Calculations on a neutral Cu vacancy (11-fold site) in CaCu8As4 in I4/m (26-atom cell) with r2SCAN meta-GGA yield a mean outward displacement of first-shell atoms from the defect site of -0.036 angstrom and a largest host-atom relaxation distance of 0.179 angstrom.

With DFT (PBEsol), we obtain for a neutral vacancy on the Mn sublattice in WMn2Ga in Fm-3m (simulation box of 32 atoms) a mean outward displacement of first-shell atoms from the defect site of -0.078 angstrom and a largest host-atom relaxation distance of 0.139 angstrom.

Calculations on a neutral As vacancy (next to 2 Al and 2 In) in InAl3As3Sb in C2 (48-atom cell) with r2SCAN meta-GGA yield a mean outward displacement of first-shell atoms from the defect site of -0.271 angstrom and a largest host-atom relaxation distance of 0.494 angstrom.

With r2SCAN meta-GGA, we obtain for a neutral Mn-on-Fe antisite defect in Sc2Mn3Fe in P63/mmc (simulation box of 36 atoms) (remark: doubtful) a mean outward displacement of first-shell atoms from the defect site of 0.043 angstrom and a largest host-atom relaxation distance of 0.075 angstrom.

Calculations on a neutral vacancy on the Cd sublattice (site 2 of 2) in ordered Cd0.4Hg0.2Zn0.4S in Cm (simulation box of 30 atoms) with r2SCAN meta-GGA yield a mean outward displacement of first-shell atoms from the defect site of -0.146 angstrom and a largest host-atom relaxation distance of 0.229 angstrom.

With DFT (PBEsol), we obtain for a neutral Te vacancy (site 3 of 3) in Pb6SnSe4Te3 in Cm (42-atom cell) a mean outward displacement of first-shell atoms from the defect site of -0.156 angstrom and a largest host-atom relaxation distance of 0.292 angstrom.

With r2SCAN meta-GGA, we obtain for a neutral Ru vacancy in Mn2RuZnN in P4/mmm (40-atom cell) a mean outward displacement of first-shell atoms from the defect site of -0.140 angstrom and a largest host-atom relaxation distance of 0.140 angstrom.

Calculations on a neutral Rh-on-Sc antisite in ScRh3C in Pm-3m (35-atom cell) with r2SCAN meta-GGA yield a mean outward displacement of first-shell atoms from the defect site of 0.068 angstrom and a largest host-atom relaxation distance of 0.080 angstrom.

Calculations on a neutral vacancy on the In sublattice (site 2 of 2) in NiIn2Te4 in I-4 (simulation box of 35 atoms) with r2SCAN meta-GGA yield a mean outward displacement of first-shell atoms from the defect site of -0.732 angstrom and a largest host-atom relaxation distance of 0.907 angstrom.

Calculations on a neutral vacancy on the In sublattice (site 1 of 8) in ordered InP0.875Sb0.125 in R3m (simulation box of 48 atoms) with r2SCAN meta-GGA yield a mean outward displacement of first-shell atoms from the defect site of -0.086 angstrom and a largest host-atom relaxation distance of 0.126 angstrom.

With r2SCAN meta-GGA, we obtain for a neutral vacancy on the C sublattice (next to 1 Si and 3 Ti) in WTiSi3C5 in P3m1 (simulation box of 40 atoms) a mean outward displacement of first-shell atoms from the defect site of -0.092 angstrom and a largest host-atom relaxation distance of 0.204 angstrom.

Calculations on a neutral vacancy on the W sublattice (15-fold site) in W3RhB3 in Cmcm (simulation box of 42 atoms) with r2SCAN meta-GGA yield a mean outward displacement of first-shell atoms from the defect site of -0.042 angstrom and a largest host-atom relaxation distance of 0.081 angstrom.

With r2SCAN meta-GGA, we obtain for a neutral Ca-on-Sb antisite defect in Ca2MnSbO6 in C2/m (simulation box of 40 atoms) (remark: not the ground state) a mean outward displacement of first-shell atoms from the defect site of 0.246 angstrom and a largest host-atom relaxation distance of 0.473 angstrom.

Calculations on a neutral vacancy on the N sublattice in U2AsN2 in P-3m1 (simulation box of 30 atoms) with DFT (PBEsol) yield a mean outward displacement of first-shell atoms from the defect site of 0.088 angstrom and a largest host-atom relaxation distance of 0.126 angstrom.

With r2SCAN meta-GGA, we obtain for a neutral Nb-on-Hf antisite defect (site 4 of 4) in Hf4NbCN4 in Cm (simulation box of 30 atoms) a mean outward displacement of first-shell atoms from the defect site of 0.048 angstrom and a largest host-atom relaxation distance of 0.070 angstrom.

Calculations on a neutral vacancy on the Sb sublattice (site 2 of 3) in La4Ni3Sb8 in Fmm2 (simulation box of 30 atoms) with r2SCAN meta-GGA yield a mean outward displacement of first-shell atoms from the defect site of -0.011 angstrom and a largest host-atom relaxation distance of 0.053 angstrom.

Calculations on a neutral Hf-on-Cu antisite defect in Hf5CuSb3 in P63/mcm (simulation box of 36 atoms) with r2SCAN meta-GGA yield a mean outward displacement of first-shell atoms from the defect site of 0.161 angstrom and a largest host-atom relaxation distance of 0.230 angstrom.

With r2SCAN meta-GGA, we obtain for a neutral vacancy on the Ga sublattice in ordered MgIn0.8Ga0.2 in P4/mmm (simulation box of 40 atoms) a mean outward displacement of first-shell atoms from the defect site of -0.090 angstrom and a largest host-atom relaxation distance of 0.177 angstrom.

With r2SCAN+D3(BJ), we obtain for a neutral Pb-on-Ca antisite defect in Ca2PbI6 in P-31m (simulation box of 27 atoms) a mean outward displacement of first-shell atoms from the defect site of 0.093 angstrom and a largest host-atom relaxation distance of 0.094 angstrom.

With r2SCAN meta-GGA, we obtain for a neutral vacancy on the Sr sublattice (7-fold site) in Sr2PtI in P21/m (simulation box of 32 atoms) a mean outward displacement of first-shell atoms from the defect site of 0.105 angstrom and a largest host-atom relaxation distance of 0.229 angstrom.

With r2SCAN meta-GGA, we obtain for a neutral Sc-on-Zn antisite (site 1 of 2) in Sc4Zn3Al in R-3m (32-atom cell) a mean outward displacement of first-shell atoms from the defect site of 0.128 angstrom and a largest host-atom relaxation distance of 0.187 angstrom.

Calculations on a neutral Sc vacancy (next to 1 Sc, 3 Y and 12 Zn) in YSc3Zn8 in P3m1 (36-atom cell) with r2SCAN meta-GGA yield a mean outward displacement of first-shell atoms from the defect site of -0.002 angstrom and a largest host-atom relaxation distance of 0.451 angstrom.

Calculations on a neutral H vacancy in RbH in Pm-3m (32-atom cell) with r2SCAN meta-GGA yield a mean outward displacement of first-shell atoms from the defect site of 0.062 angstrom and a largest host-atom relaxation distance of 0.062 angstrom.

Calculations on a neutral vacancy on the In sublattice (site 2 of 2) in Ag15In4Sb in P4/mmm (simulation box of 40 atoms) with r2SCAN meta-GGA yield a mean outward displacement of first-shell atoms from the defect site of -0.050 angstrom and a largest host-atom relaxation distance of 0.090 angstrom.